Computed values

Br_Mo defect 2.4 Å beneath the Si-terminated (110) surface of Mo3Si / rev-vdW-DF2 (remark: metastable, as a structure with a displaced host atom lies over 1 eV lower) / perpendicular height of bromine measured from the outermost atoms of the clean surface: -2.50 Å / off-site displacement of Br: 0.42 Å / d_min(Br–Mo): 2.43 Å / d_min(Br–Si): 2.54 Å / Br Bader charge: -0.60 e / largest atomic displacement in the host lattice: 0.32 Å
SiH3(NMe2) adsorbed on bare Rh(111), coverage 1.01 per nm², reacted: split into SiC2H6N (on Rh) and 3 × H (on Rh), 3 Si-H bonds opened / r²SCAN+rVV10 / shortest Si(adsorbate)-Rh(surface) bond length: 2.27 Å / shortest H(adsorbate)-Rh(surface) bond length: 1.77 Å
AbC AcB-stacked antiparallel bilayer ZrSe2, in-plane lattice strained -4% along both axes, site letters run upward, cations lowercase and anions uppercase / rev-vdW-DF2 with spin-orbit coupling (remark: not checked against measurements; rough, as the gap is nearly or fully closed) / site-averaged interlayer electrostatic potential difference φ_upper − φ_lower: -0.7 mV
α-gallium nitride, point defect Co_i / r²SCAN with HSE06 band edges (remark: a lower state may be missing; such peaks were too low in GaN) / emission peak energy for radiative electron capture in charge state +2: 1.61 eV
BaGe2Mg2 [I4/mmm], r2SCAN-optimized geometry / PBEsol + Boltzmann transport with a constant mean free path (remark: the same calculation in r2SCAN missed its lab check; the mean Hall coefficient's sign depends on the scattering that is assumed) / 295 K ordinary Hall coeff. (low field, B along a, − for electrons, + for holes): -9.95 ×10⁻¹⁰ m³/C / ordinary Hall coefficient R_0 in the low-field limit (T = 295 K, H ∥ c, negative for electrons): 3.90 ×10⁻¹⁰ m³/C / ordinary R_H at 295 K (low-field limit, directional average, negative if electron-like): -5.33 ×10⁻¹⁰ m³/C
antiparallel bilayer of SnS2 on HfS2 with its upper layer shifted 5/12 of the cell's long diagonal from AbC CbA stacking, sites lettered from the bottom, anions in capitals, strained to a common lattice, AbC AcB is at 1/3 / r²SCAN+rVV10 (remark: not checked against measurements) / total energy relative to the AbC AcB stacking: 9.44 meV per unit cell / vdW gap d_vdW (atomic plane to atomic plane): 3.120 Å / potential step (top vacuum minus bottom vacuum): 17.6 mV
wurtzite GaN with In on 50% of the cation sites, stress-free, one quasi-random Ga24In24N48 cell, uniform polarization reversal through the layered hexagonal structure / HSE06 on r²SCAN+rVV10 geometries / calculated band gap (at the transition state): 1.62 eV
Hf(MeCp)2Me(OMe) adsorbed on amorphous Al2O3 with 7.2 OH per nm², coverage 0.45 × 10¹⁴ cm⁻², molecular state / RPBE-D3//r²SCAN+rVV10 (remark: not checked against measurements; one small patch, and a learned potential made the glass; the surface is metastable, as it has a lower form; a bond of the surface opens) / adsorption energy E_ads (negative = exothermic): -1.27 eV
amorphous InGaZnO4, O atom (neighbours Ga at 1.87 Å (which has 4 O), In at 2.07 Å (5 O), In at 2.13 Å (4 O); 3.26 Å from the defect) at an O vacancy (charge 0; the missing O was bonded to 2 In and 1 Ga; nearest metals In at 1.9 Å, In at 1.9 Å, Ga at 3.0 Å, In at 3.1 Å and Ga at 3.5 Å), 1 eV broadening, energy scale calibrated to ZnO's measured peak / LAK with a full core hole on r²SCAN geometries (remark: such values missed their lab check; a learned potential made the glass) / onset energy of the oxygen K-edge NEXAFS spectrum at the 0.25 Mb level: 531.25 eV / O K-edge XAS centroid (528–548 eV): 538.72 eV / O K-edge XAS peak position (1st of 3 peaks): 535.4 eV / O K-edge NEXAFS peak energy (2nd peak out of 3): 539.7 eV / hν at O K-edge XAS peak 3 of 3: 543.2 eV
formation of neutral [Mn(HPO4)(H2O)5] and H⁺ from the [Mn(H2PO4)(H2O)5]⁺ cation in water, ligand, in any protonation state: phosphate / LC-ωPBE-D3(BJ)/SMD//B3LYP-D4 with no outer waters and a literature proton hydration energy (remark: the same calculation in ωB97M-V/SMD missed its lab check; the method's mean absolute error on like measurements is 4.1 log units) / acid ionization constant (pK_a) at 25 °C: 7.0
the reaction CH3C(C)CC(CH3)CHO* → CH3C(C)CC(CH3)CO* + H* on Ru(10-11) / RPBE//rev-vdW-DF2 / E_TS − E_IS, with the adsorbed reactant as initial state: 0.16 eV
SiCl4 on fluorinated bixbyite In2O3(111) (10.1 F/nm²), coverage 0.56 × 10¹⁴ cm⁻², molecular state / HSE06-D3//r²SCAN+rVV10 (remark: not checked against measurements; one of several forms of this termination; at best metastable, as a reacted form is lower in r2SCAN+rVV10; a bond of the surface opens) / adsorption energy E_ads (negative = exothermic): -0.72 eV
Au2TiAl [Fm-3m], r2SCAN structure / r²SCAN + Boltzmann transport with a constant relaxation time (remark: this method missed its lab check on Hall coefficients for a constant mean free path; the lattice has imaginary phonons at 295 K in one or more functionals) / ordinary Hall effect (OHE) coefficient at 295 K (weak field, negative for electrons): -3.94 ×10⁻¹⁰ m³/C
bare Cu(111) surface, ordered monolayer of the phosphonic acid C18H39O3P (R-PO(OH)2 → RPO3H* + ½ H2, R = octadecyl), packing density 3.64 molecules/nm², 1 per supercell / rev-vdW-DF2 (remark: this kind of calculation missed its lab check; such changes were mostly too negative) / work function change upon coating: -0.94 eV
layer of NO adsorbed on the nickel/silicon-terminated (010) face of NiSi (indexed with b < a < c), 1.16 nm² surface supercell / rev-vdW-DF2 (remark: the surface itself rearranges; at best metastable in rev-vdW-DF2; a forced packing, past saturation) / electron work function at a surface coverage of 14.7 nm⁻²: 6.31 eV / mean net charge per adsorbate from Bader analysis, coverage 14.7 per nm²: -0.76 e
amorphous In-Ga oxide (In:Ga = 3:1), O atom (bonded to 2 In and 1 Ga; 3.96 Å from the defect) at interstitial H (charge -1; as a hydroxyl; nearest metals Ga at 2.5 Å, Ga at 2.5 Å, In at 2.5 Å, In at 2.6 Å and In at 2.7 Å) / LAK on r²SCAN geometries (remark: such values missed their lab check; a learned potential made the glass; metals trap two of the electrons, and in HSE06 such forms are almost never as stable as charge +1) / NQCC C_Q for ¹⁷O: 5.66 MHz
hydrolytic Ge–F scission in Ge(OH)3-F by H3O⁺ under acidic aqueous conditions, extra explicit waters: 3, etchant: 1 M, mechanism: associative / ωB97M-V/SMD//B3LYP-D4 (remark: this method missed its lab check; the change with temperature is unreliable; probably too high, as the hydronium must stay beside the bond) / overall free-energy barrier ΔG‡ (80 °C, largest climb from the reactants or any earlier minimum): 82.2 kJ mol⁻¹ / base-10 logarithm of the per-bond Eyring rate in s⁻¹ at 80 °C and an etchant concentration of 1 mol L⁻¹: 0.7 / overall free-energy barrier ΔG‡ (160 °C, largest climb from the reactants or any earlier minimum): 99.8 kJ mol⁻¹ / base-10 logarithm of the per-bond Eyring rate in s⁻¹ at 160 °C and an etchant concentration of 1 mol L⁻¹: 0.9
amorphous multicomponent oxide with In, Ga and Zn cations in a mole ratio of 2:3:1, Zn atom (bonded to 4 O; 1.46 Å from the defect) at an O vacancy holding one H (charge -1; as H on metal; the missing O was bonded to 1 In, 2 Ga and 1 Zn; nearest metals Zn at 1.5 Å, Ga at 1.8 Å, Ga at 2.1 Å, Zn at 2.6 Å and In at 3.6 Å) / LAK on r²SCAN geometries (remark: such values missed their lab check; a learned potential made the glass; metals trap two of the electrons, and in HSE06 such forms are almost never as stable as charge +1) / QCC C_Q for Zn-67: 6.9 MHz
near-interfacial V_O defect with one N atom added, a-Al2O3 on a-InGaZn4O7, at a depth of 5.2 Å in amorphous Al2O3 from interface 1 / DFT-r2SCAN (remark: one site in one model; not checked against measurements) / binding energy of N relative to a free N atom (positive if bound), charge state 0 before and after binding: 6.66 eV
zinc-blende Si0.5Ge0.5 [F-43m], V_Si–B_Si center, ordered alloy, lowest-energy configuration for each charge state / DD-r²SCAN (remark: the spin is unsure; not checked against measurements) / P_min (q = -1, E_F at VBM), lowest principal value of the elastic dipole tensor P_ij (P > 0 for expansion): -14.6 eV / intermediate principal component of the defect elastic dipole in charge state -1, Fermi energy at the valence-band maximum, positive for a defect that expands the host: -12.7 eV / maximum eigenvalue of the elastic dipole tensor P_ij for q = -1 and E_F = E_VBM (positive = expansive): -12.4 eV
sublimation 1/2 Ga2(mmp)2Cl4(s) → GaC5Cl2H11O2(g), 2 formula units per primitive cell of the P21/c molecular crystal / rev-vdW-DF2 (remark: this method missed its lab check on differences between like compounds) / ZPE correction to the sublimation energy: -4.8 kJ mol⁻¹
TMGa/Mo(110) (clean surface), coverage 0.89 × 10¹⁴ cm⁻², molecular state / r²SCAN+rVV10 (remark: at best metastable, as a reacted form is lower in r2SCAN+rVV10) / deformation energy of the surface: 0.20 eV / E_def(adsorbate): 0.64 eV / interaction energy between the deformed adsorbate and the deformed surface: -2.83 eV / ΔE_c,nl on adsorption (nonlocal dispersion term): -0.59 eV
initially bare α-quartz SiO2(0001), closed by siloxane bridges, after replacing 2.8 O per nm² by 2 Cl each, 1.44 nm² cell / r²SCAN+rVV10 (remark: a rebuilt layer, which a real surface needn't reach) / ⟨q_Bader⟩, added Cl, CN_Si = 1: -0.77 e / average Cl–Si bond length of added Cl bonded to 1 Si: 2.015 Å
rutile SnO2 [P42/mnm], Y on Sn's site, charge -1, no free-carrier scattering, 1e20 defects/cm³ / r²SCAN + T-matrix and Boltzmann transport (remark: this method missed its lab check on dopants that give free carriers) / average phonon-defect scattering rate at 1.5 THz due to the mass difference only: 0.052 ns⁻¹ / average phonon-defect scattering rate at 2 THz due to the mass difference only: 0.19 ns⁻¹ / average phonon-defect scattering rate at 3 THz due to the mass difference only: 1.4 ns⁻¹ / average phonon-defect scattering rate at 4 THz due to the mass difference only: 8.8 ns⁻¹ / average phonon-defect scattering rate at 6 THz due to the mass difference only: 13 ns⁻¹ / average phonon-defect scattering rate at 8 THz due to the mass difference only: 8.2 ns⁻¹